DFT results

Compound & Symmetry & System & Functional & Result \\
\hline
triclinic Mo2Si4O7(PO4)4 & P-1, triclinic & at a temperature of 300 K & r2SCAN+U & four-phonon share of heat-carrying phonon scattering in per cent 14; tunnelling contribution as a percentage of thermal conductivity 30 \\
beta-SrNH & - & hydrogen vacancy (V_H) & r2SCAN with HSE06 band edges & zero-phonon transition energy for electron capture by the q = 0 defect 2.00 eV; reorganisation energy λ for electron capture by a centre of charge 0 0.77 eV; average phonon energy for electron capture in charge state 0 46 meV; Huang–Rhys factor S (lower bound, electron capture, q = 0) 16.7; classical barrier for nonradiative electron capture in the 0 charge state 0.49 eV; free-to-bound emission peak (radiative electron capture, initial q = 0) 1.23 eV \\